DFT (PBEsol) run on hcp scandium(10-10) (P6_3/mmc), 5.7 Å thick film finished: calculated electronic band gap = 0.0 eV [measured: bulk Sc (P63/mmc): band gap = 0 eV (a metal, no gap)]
MACE-MPA-0 (machine-learned potential) run on tetragonal intermetallic Zr2OsCu(110) (P4/mmm), 4.6 Å thick film finished: surface energy γ = 1.5 J/m2
DFT (PBE) run on rhombohedral ordered MnS0.5Te0.5(11-20) (R3m), 8.3 Å thick film (remark: doubtful) finished: density of electronic states g(E) within roughly 0.2 eV on either side of the Fermi level = 0.320 states/eV per atom, degree of spin polarisation around EF = -22.45 %
hybrid DFT (HSE06) run on Mo2S3Te (P21/m), sheet, 2 layers finished: calculated electronic band gap = 1.6 eV
MACE-MPA-0 (machine-learned potential) run on orthorhombic ordered Ga0.25Al0.75N (Pmn2_1), Al_Ga^{×}, 32-atom supercell, elemental reference states finished: formation energy E_f = -1.9 eV
PET-MAD-S 1.6 (machine-learned potential) run on monoclinic ClKO3(010) (P2_1/m), 11.2 Å thick film finished: surface energy γ = 0.2 J/m2
DFT (PBE) run on TaWN2 (Imm2), neutral N vacancy (next to 2 Ta and 4 W), 32-atom cell finished: density of electronic states g(E) within roughly 0.4 eV on either side of the Fermi level = 0.306 states/eV per atom
DFT (PBEsol) run on GaNbO4 (Pmc21), neutral Ga vacancy, 24-atom cell finished: calculated largest energy gap near the Fermi level = 0.872 eV, calculated electronic gap between occupied and empty levels = 0.872 eV
DFT (PBE) run on HfZr2TiN2 (Amm2), (010) surface, 3.8 Å film finished: mean nearest-neighbour distance = 2.149 Å, geometric slab thickness excluding atomic radii = 2.875 Å, min. internuclear distance = 2.110 Å
MACE-MPA-0 (machine-learned potential) run on rhombohedral lanthanum bismuth aluminum oxide LaBiAl2O6 (R3) finished: isotropic shear modulus μ (Hill approximation) = 91.13 GPa, Young's modulus (Voigt–Reuss–Hill average) = 228.4 GPa, maximum phonon frequency at Γ (simulation cell) = 704.9 cm⁻¹, BiAlO3–LaAlO3 mixing energy (R3c endmembers as reference) = 12.17 meV atom⁻¹, isotropic Poisson ratio (VRH) = 0.253, longitudinal sound speed in the polycrystalline material = 6.155 km s⁻¹
PBE0@PBE run on GeSi2N4 (P21/m), (010) surface, 4.4 Å film finished: calculated electronic band gap = 2.7 eV
DFT (PBEsol) run on orthorhombic Sn (tin) (Cmce), (001) slab, 12.9 Å thick film (remark: doubtful: it includes the strain energy of another functional's geometry) finished: surface energy γ = 0.5 J/m2 [measured: Sn (I41/amd): mean surface energy = 0.685 J/m² (solid-vapour, at the melting point)]
DFT (PBEsol) run on trigonal C6GeSi5 (P3m1), v_C^{×} (site 4 of 6), 48-atom supercell, elemental reference states finished: formation energy E_f = 3.9 eV
PBE+D3(BJ) run on rhombohedral BCGeV (R3m), free-standing 2D crystal, 2L finished: density of electronic states g(E) within roughly 0.2 eV on either side of the Fermi level = 0.486 states/eV per atom
AM05 run on beta-BaZn2As2 (I4/mmm), (101) surface, 11.7 Å film finished: ionisation energy = 4.2 eV
rVV10 run on tetragonal ordered RuGe0.5Si0.5(110) (P4/mmm), 6.3 Å thick film (remark: doubtful: it includes the strain energy of another functional's geometry) finished: surface energy γ = 1.5 J/m2
DFT (PBEsol) run on CoPd (R-3m), (10-10) surface, 3.8 Å film finished: surface energy γ = 2.1 J/m2
DFT (r2SCAN) run on monoclinic BiSb3Se3Te3 (Cm) (remark: doubtful: the gap is so narrow that the bands may be inverted) finished: hole conductivity effective mass (directional harmonic mean) = 0.072 m_0
rVV10 run on orthorhombic ordered SnW0.5Mo0.5S4 (Pmm2), Sb_Sn (site 1 of 2), 1 out of 4 finished: a = 3.431 Å, lattice constant b = 11.80 Å, cell parameter along the c axis = 6.454 Å, average nearest-neighbor distance at the 6-coordinate dopant site = 2.748 Å, volumetric strain based on volume per atom = 0.313 %
HSE06@PBE run on trigonal gallium aluminum phosphide Ga2AlP3(11-20) (P3m1), 7.8 Å thick film finished: ionisation energy = 6.0 eV
DFT (PBE) run on orthorhombic ordered Ge0.25Si0.75O2 (Pmmm), v_Si^{×} (site 2 of 3), 36-atom supercell, elemental reference states (remark: doubtful: it includes the strain energy of another functional's geometry) finished: formation energy E_f = 13.9 eV
DFT (PBE) run on ScIn3Al2N6 (P3m1), S substituting for N (next to 3 Al and 1 In), 1 in 24 (remark: doubtful: the moment doesn't fit the electron count, so bands are partly filled on this k-mesh) finished: calculated largest energy gap near the Fermi level = 0.663 eV, calculated electronic gap between occupied and empty levels = 0.000 eV
PBE+D3(BJ) run on trigonal ordered Hf0.5Ti0.5Se2 (P-3m1), Zr_Ti, 1 out of 4 finished: density of electronic states g(E) within roughly 0.4 eV on either side of the Fermi level = 0.210 states/eV per atom
PBEsol+D3 run on monoclinic ordered Mg0.5Zn0.5Cl2 (C2/m), free-standing 2D crystal, 2L finished: conduction-band effective mass = 0.90 m_0
DFT (PBE) run on trigonal manganese iron telluride MnFeTe2(10-10) (P-3m1), 7.2 Å thick film (remark: doubtful) finished: density of electronic states g(E) within roughly 0.2 eV on either side of the Fermi level = 0.703 states/eV per atom, degree of spin polarisation around EF = 3.01 %
DFT (PBEsol) run on orthorhombic AsGa4N2P (Amm2) finished: a = 3.538 Å, lattice constant b = 7.132 Å, cell parameter along the c axis = 10.07 Å, mass density = 5.395 g/cm^3, mean nearest-neighbour distance = 2.110 Å, average distance between P and its 4 nearest neighbours = 2.302 Å
PBE+D3 run on tetragonal intermetallic AgCuSn (I4/mmm) finished: density of electronic states g(E) within roughly 0.4 eV on either side of the Fermi level = 0.329 states/eV per atom
PET-OMat-S (machine-learned potential) run on Ti2TaCo9 (P4/mmm) finished: C44 = 148.2 GPa, isotropic Poisson ratio (VRH) = 0.287
MACE-MPA-0+D3(BJ) (machine-learned potential) run on thortveitite-type indium disilicate(110), 5.2 Å thick film finished: surface energy γ = 1.1 J/m2
DFT (PBE) run on Li (lithium), film, in (110) orientation,, ca. 10 Å thick, outermost lithium exchanged for silver finished: workfunction = 3.9 eV
DFT (PBE) run on orthorhombic CsCaCl3 (cesium calcium chloride) (Cmmm), Li_i^{×}, (110) biaxial strain ε = -1.5% (indexed on the ordered crystal's axes), 30 atoms per cell finished: largest displacement of a host atom = 0.598 Å
DFT (PBEsol) run on antifluorite K2PtCl6 (Fm-3m), neutral Cl vacancy, 36-atom cell, from the pure elements finished: formation energy E_f = 1.7 eV